[r²SCAN with HSE06 band edges] hafnium disulfide (Fd-3m), Fe replacing Hf (FeHf) (remark: further charges may be stable): ZPL of the conduction-band-to-defect transition (initial charge state +1) = 0.99 eV, reorganization energy for electron capture by the q = +1 defect = 0.33 eV, mean phonon energy of the q → q − 1 electron-capture transition with q = +1 = 29 meV, lower bound to the Huang-Rhys S factor for electron capture at a centre in charge state +1 = 11.1, classical electron capture barrier for charge state +1 = 0.34 eV, PL band maximum ħω_max for radiative capture of a CBM electron in charge state +1 = 0.67 eV